(CH3)2AlCl adsorbed on unterminated Mo(110), coverage 0.89 per nm², intact by r²SCAN+rVV10 (remark: at best metastable, as a reacted form is lower in r2SCAN+rVV10) -> adsorption-induced work function change -0.50 eV
a-InGaZnO4 (low density, 5.24 g/cc), Zn atom (neighbours O at 1.96, 1.97, 1.97 and 2.00 Å; nearest metal Ga at 2.76 Å), defect-free, quenched sample 2 by LAK ΔSCF on r²SCAN geometries (remark: not checked against measurements; a learned potential made the glass) -> ΔBE(Zn 2p) relative to the Zn mean in the defect-free film 0.10 eV
two-atom system of uncharged Ne and P in free space, lowest electronic state found, relative to the separate atoms by scalar-relativistic Hartree-Fock (remark: not checked against measurements) -> pair interaction energy at an interatomic distance of 0.8 Å 87.87 eV, pair interaction energy at an interatomic distance of 0.9 Å 52.69 eV, pair interaction energy at an interatomic distance of 1 Å 32.79 eV, pair interaction energy at an interatomic distance of 1.1 Å 21.27 eV, pair interaction energy at an interatomic distance of 1.2 Å 14.43 eV, pair interaction energy at an interatomic distance of 1.3 Å 10.27 eV
lanthanum and niobium co-doped ZrO2, monoclinic P21/c polymorph, 6.25% and 6.25% of cation sites respectively, clamped to the polar phase's (001) plane at 0% biaxial strain, in its own lowest orientation, one quasi-random Zr28La2Nb2O64 cell by r²SCAN+rVV10 -> mean Bader net atomic charge on lanthanum 2.14 e, mean Bader net atomic charge on zirconium 2.68 e, mean Bader net atomic charge on niobium 2.87 e, mean Bader net atomic charge on oxygen -1.33 e
InGaZnO4 (R3m) with Nb on 6.25% of the Zn sites (7.7×10²⁰ cm⁻³), crystal with Ga and Zn in separate layers, periodic array of neutral dopants, at the undoped r2SCAN lattice, no spin-orbit coupling by TASK on r²SCAN geometries (remark: the same calculation in HSE06 missed its lab check; dopant states pin the Fermi level, so the carrier count is an estimate) -> Fermi level with the valence band maximum set to zero 3.732 eV, increase in the optical gap ΔEg,opt 1.064 eV, electron effective mass from the plasma frequency 0.450 m₀, ħω_p 1.71 eV
the third transition state in the aqueous cleavage of the W-O bond of WO2(OH)-OWO2OH (a cluster model of WO3) by F⁻, 3 further explicit waters, etchant at 1 mol/L, a path on which the metal first binds the new group; at this point: W-O breaks by ωB97M-V/SMD//B3LYP-D4 -> Wiberg bond index of the W–O bond to the leaving group 0.03, charge of the central W in Knizia's intrinsic atomic orbital scheme 2.13 e, intrinsic atomic orbital (IAO) charge of the departing oxygen -0.83 e
the aqueous cleavage of the Si-O bond of SiF2-O in the ring SiF2O(SiH2O)3 (a cluster model of SiO2) by water, 3 further explicit waters, in pure water, associative path by LC-ωPBE-D3(BJ)/SMD//B3LYP-D4 (remark: this method missed its lab check; the change with temperature is unreliable) -> log10 of the Eyring rate constant per bond (s⁻¹) in pure water at 80 °C 4.9, log10 of the Eyring rate constant per bond (s⁻¹) in pure water at 160 °C 4.8
amorphous In-Zn oxide (In:Zn = 1:1), Zn atom (bonded to 4 O; to 5 O without the defect; 2.62 Å from the defect) at interstitial H (charge -1; as a hydroxyl; nearest metals Zn at 2.5 Å, Zn at 2.6 Å, Zn at 2.7 Å, In at 2.8 Å and Zn at 3.0 Å) by LAK on r²SCAN geometries (remark: such values missed their lab check; a learned potential made the glass; it may ionize in a larger cell; metals trap two of the electrons, and in HSE06 such forms are almost never as stable as charge +1; includes a lasting rearrangement of the glass) -> ⁶⁷Zn C_Q 36.3 MHz
bare Ru(0001), reaction TiCl4 → TiCl3* + Cl* at a full inhibitor layer of acetylacetone (enol) (bound by Hacac → C5H7O2* + ½ H2; 2.5 per nm²), 1.57 nm² cell, gas at 10 Pa by transition-state theory on optB88-vdW//r²SCAN+rVV10 (remark: not checked against measurements; from a constrained structure, not a true saddle; other bonds change too; the inhibitors move aside, over an unknown barrier; the product can fall back, so it assumes a further step that takes 1 s; the top may be a constrained point on the way into the layer; with estimated vibrations) -> log10 of the net rate per site in s⁻¹ at 150 °C, for this reaction in the absence of competing ones -2.2, log10 of the net rate per site in s⁻¹ at 250 °C, for this reaction in the absence of competing ones -4.2, log10 of the net rate per site in s⁻¹ at 350 °C, for this reaction in the absence of competing ones -5.6
alpha-quartz SiO2 (space group P3_221), Au_{Si}, net spin 1 μB at charge 0 and 0 μB at charge -1 by HSE06 hybrid DFT -> acceptor ionization energy (0/−1) 2.22 eV, acceptor level (0/−1) below Ec 5.61 eV
orthorhombic Ni2BaSi2 (space group Cmcm), r2SCAN structure, axes b < a < c by r²SCAN + spin-orbit coupling -> G/A (ballistic) across (001) 0.274 ×10¹⁵ S/m², G/A (ballistic) across (100) 0.271 ×10¹⁵ S/m², G/A (ballistic) across (010) 0.291 ×10¹⁵ S/m², G/A (ballistic) across (110) 0.285 ×10¹⁵ S/m², G/A (ballistic) across (101) 0.293 ×10¹⁵ S/m², G/A (ballistic) across (011) 0.318 ×10¹⁵ S/m²
a-In–Ga–Zn–O with cation ratio In:Ga:Zn = 2:1:1, In atom (bonded to 5 O; 3.18 Å from the defect) at interstitial H (charge -1; as a hydroxyl; nearest metals Zn at 2.3 Å, In at 2.6 Å, In at 2.7 Å, In at 3.0 Å and In at 3.0 Å) by r2SCAN meta-GGA (remark: not checked against measurements; a learned potential made the glass; it may ionize in a larger cell; metals trap two of the electrons, and in HSE06 such forms are almost never as stable as charge +1; without the cell's charged background, about 0.2 eV higher per unit of positive charge; with the core hole its sign may differ) -> initial-state contribution to the In 1s binding energy shift from the average over In atoms in the defect-free film 0.21 eV, In 1s binding energy shift in the initial-state approximation, relative to the same atom without the defect 0.05 eV
cyclo[C(CH2)CHCHCHCH](ads) on Al3Sc(111), Al/Sc-terminated by detailed balance with unit sticking on rev-vdW-DF2 (remark: this method missed its lab check on binding energies) -> log₁₀ of the desorption rate coefficient in s⁻¹ at 200 °C -7.9, log₁₀ of the desorption rate coefficient in s⁻¹ at 300 °C -3.4, log₁₀ of the desorption rate coefficient in s⁻¹ at 400 °C -0.3
gaseous IrH(C2H4)(acac)(NH2), acac: acetylacetonate by ωB97X-D3(BJ) -> permanent dipole moment 1.70 D
polar orthorhombic ZrO2, F_{i}, in the growth that favours it most, with chemical potentials relative to the elements of -2.82 eV for F by r²SCAN with HSE06 band edges (remark: a lower state may be missing; not checked against measurements) -> E_form at the VBM (q = 0) 2.55 eV, E_form at the VBM (q = -1) 3.91 eV, midgap formation energy 1.16 eV
amorphous In2O3, H atom (neighbours In at 1.75 Å (which has 5 O), In at 2.26 Å (5 O); nearest O at 2.33 and 2.45 Å) at interstitial H (charge -1; as H on metal; nearest metals In at 1.8 Å, In at 2.3 Å, In at 2.5 Å, In at 2.5 Å and In at 3.2 Å) by r2SCAN meta-GGA (remark: such values missed their lab check, which had only other elements; a learned potential made the glass; usually not the lowest form at this charge) -> ²H quadrupole coupling constant C_Q 0.060 MHz, EFG asymmetry parameter η 0.02